[HSE06 on r2SCAN geometries] low-density a-InGaZnO₄ model with ρ = 5.24 g·cm⁻³, O atom (of those within 4 Å) whose 1s level changes most at interstitial H (charge -1) (remark: such values missed their lab check; a learned potential made the glass; some sites aren't minima in HSE06; some sites include a lasting rearrangement of the glass; most sites probably have a lower form): site-averaged magnitude of C_Q for ¹⁷O coordinated to 1 In and 2 Ga (3 sites) = 5.27 MHz, size of the quadrupole coupling C_Q of ¹⁷O (mean over the 4 sites where it's bonded to 1 In, 1 Ga and 1 Zn) = 4.38 MHz, size of the quadrupole coupling C_Q of ¹⁷O (mean over the 3 sites where it's bonded to 1 In, 1 Ga and 2 Zn) = 3.30 MHz